Simulation summary

GaSb/GaAs0.6875Sb0.3125 on GaAs0.375Sb0.625(001) / HSE06+SOC / electron barrier from the first layer into the second: -0.592 eV / hole barrier from the first layer into the second: 0.400 eV / computed first layer's gap: 0.696 eV / computed second layer's gap: 0.504 eV
tetragonal SrTiN$_2$(001)/cubic ZnSe(100) stack, lattice match 2 / r2SCAN+rVV10 with HSE06 band edges / valence offset (film less substrate): 0.247 eV / conduction offset (film less substrate): -0.178 eV
In(101) coating on LiTaO$_3$(10$\bar{1}$0) / r2SCAN+rVV10 (remark: this method failed a lab check: a work of adhesion's change between two substrates) / work of separation: 0.460 J/m² / work of adhesion (at most twice the metal's surface energy): 0.455 J/m² / contact angle: 96.9 degrees
I41/amd YVO4(110) on Fm-3m SrS(100) / r2SCAN+rVV10 with HSE06 band edges / valence offset (film less substrate): -3.22 eV / conduction offset (film less substrate): -2.18 eV
CrB-type NiB(110)/perovskite LaRhO$_3$(001) junction / r2SCAN+rVV10 (remark: this method failed a lab check: work of separation) / work of separation: 2.61 J/m²
P-31c Ti3O(10-10) on Fm-3m BaTe(100) / r2SCAN+rVV10 with HSE06 band edges (remark: this method failed a lab check: a barrier's change between two metals on one substrate) / electron barrier: 0.238 eV / hole barrier: 1.81 eV
trigonal TiTe$_2$(0001)/trigonal NiTe$_2$(0001) junction / r2SCAN+rVV10 / work of separation: 0.427 J/m² / shortest distance across: 3.68 Å / contact potential: 0.379 eV
orthorhombic Ti$_3$GeO$_8$ in C222, (011) facet / r2SCAN meta-GGA / surface energy: 0.99 J/m²